* β-disilver telluride, n-type carriers: HSE06 with spin–orbit coupling Seebeck coefficient (1e+18 cm⁻³ doping, 300 K) -49 μV K⁻¹, Seebeck coefficient (1e+19 cm⁻³ doping, 300 K) -46 μV K⁻¹
* Ca2BiNbO6 in Cmc2_1, 300 K: r²SCAN frequency at which the normalised accumulated lattice thermal conductivity for 100 nm crystallites reaches 50% 47 cm⁻¹, frequency at which the normalised accumulated lattice thermal conductivity for 100 nm crystallites reaches 90% 386 cm⁻¹